Formula & Space group & Case & Method & Remark & Electron affinity (EA) [eV] \\
\hline
YSO(1 1 0) surface & Cmce, no. 64 & 10.2 Å film & SCAN+rVV10 & - & 2.25 \\
NaCl-type radium oxide(1 1 0) surface & - & 16.0 Å film & r2SCAN & - & 0.91 \\
MgSbSe2I & C2/m & (100) surface, 19.8 Å film & PBEsol & - & 4.47 \\
MgZn$_3$Te$_4$(11-20) surface & P3m1, no. 156 & 10.8 Å film & PBEsol & - & 3.38 \\
GaAl$_2$P$_3$(1 1 0) surface & C222$_1$, no. 20 & 5.2 Å film & r2SCAN & - & 4.00 \\
ScAgSe$_2$(0 1 0) surface & P2$_1$2$_1$2$_1$, no. 19 & 9.8 Å film & r2SCAN & - & 4.31 \\
palladium dichloride & - & neutral point defect v$_\text{Pd}$ in a sheet, 36-atom cell & PBEsol & - & 6.15 \\
RbScTe$_2$(11-20) surface & R-3m, no. 166 & 10.6 Å film & HSE06 & - & 2.70 \\
RbNaHg$_2$Br$_6$(11-20) surface & R-3, no. 148 & 10.7 Å film & r2SCAN & - & 3.98 \\
Ga$_4$AlSb$_5$(1 0 0) surface & I-4m2, no. 119 & 6.5 Å film & r2SCAN & - & 4.62 \\
LaSO(1 1 0) surface & Cmce, no. 64 & 10.7 Å film & r²SCAN+D4 & - & 1.60 \\
Ca4PbTe5 & I4/mmm & (001) surface, 15.8 Å film & PBEsol & - & 3.08 \\
InAl$_3$N$_2$P$_2$(11-20) surface & P3m1, no. 156 & 8.8 Å film & vdW-DF-cx & - & 4.15 \\
AgZnInTe$_3$(0 1 0) surface & Cm, no. 8 & 8.9 Å film & HSE06 & - & 3.59 \\
Li$_2$RaSnSe$_4$(1 0 0) surface & I-42m, no. 121 & 7.1 Å film & PBEsol & - & 3.90 \\
Ag$_2$SiTe$_3$(0 1 0) surface & Cc, no. 9 & 13.3 Å film & MS0 & - & 4.43 \\
CsRbBi2S4 & C2 & (100) surface, 11.8 Å film & LDA & - & 3.19 \\
ZrSe$_2$Cl$_2$ & C2/m, no. 12 & two-dimensional crystal, 2 layers & LDA & - & 4.76 \\
In$_4$Ga$_2$Te$_3$Se$_3$ & Cm, no. 8 & two-dimensional crystal, 2 layers & HISS & doubtful & 3.91 \\
WMo4S4Se6 & Cm & sheet, 1 layer & HSE06+D3(BJ) & doubtful & 3.96 \\
silicon carbide & - & point defect P$_\text{Si}$ in a sheet, 2.78% P & TASK & - & 2.10 \\
Bi$_5$SbS$_3$Te$_6$ & - & two-dimensional crystal & PBEsol & doubtful & 4.49 \\
Cd2STe & Pmn21 & (100) surface, 6.5 Å film & r2SCAN & - & 3.77 \\
BiScTe$_3$ & R3m, no. 160 & two-dimensional crystal, 2 layers & r²SCAN+D3(BJ) & doubtful & 5.21 \\